Calculated properties

| formula | space group | case | theory | result |
|---|---|---|---|---|
| BaSr7Ge16 | Pm | - | DFT-r2SCAN | computed band gap 0.51 eV |
| Cd<sub>2</sub>Zn<sub>2</sub>S<sub>3</sub>Se | #35 | uniaxially strained by +3.6% along [010], zero transverse strain | DFT-r2SCAN | lowest zone-centre optic mode frequency (negative when imaginary) 56.40 cm-1; ⟨ε<sub>∞</sub>⟩ 5.792; long-wavelength refractive index n<sub>∞</sub> averaged over polarisation directions 2.407 |